r²SCAN+rVV10 predicts that chalcopyrite-ordered GaSb0.5As0.5 (remark: the crystal is unstable) has an energy given off on taking up solid Mg of 0.76 eV per Mg atom.

r2SCAN gives CuNbTe2 (P21/m) (remark: the crystal is unstable) an energy given off on taking up solid Mg of 1.68 eV per Mg atom.

r2SCAN predicts that rock-salt ZrN (Fm-3m) has an energy given off on taking up solid Mg of 0.00 eV per Mg atom and a mass that the first step takes up as Mg of 0.0 %.

r2SCAN predicts that Zr6N5 (C2/m) has an energy given off on taking up solid Mg of 0.00 eV per Mg atom and a mass that the first step takes up as Mg of 0.0 %.

r2SCAN gives Sc2HfN3 (P-3m1) an energy given off on taking up solid Mg of 0.00 eV per Mg atom and a mass that the first step takes up as Mg of 0.0 %.

r2SCAN gives Lu3Rh2In3 (P-62m) (remark: the crystal is unstable) an energy given off on taking up solid Mg of 0.10 eV per Mg atom.

r2SCAN predicts that Zr3Te (I-4) has an energy given off on taking up solid Mg of 0.00 eV per Mg atom and a mass that the first step takes up as Mg of 0.0 %.

r2SCAN predicts that ScFeAl (Amm2) has an energy given off on taking up solid Mg of 0.00 eV per Mg atom and a mass that the first step takes up as Mg of 0.0 %.